| Crystal | Symmetry | Theory | Cell volume per atom [Å3/atom] |
|---|---|---|---|
| Ta<sub>4</sub>CuAgAl<sub>6</sub> | C2/m | SOGGA | 15.6 |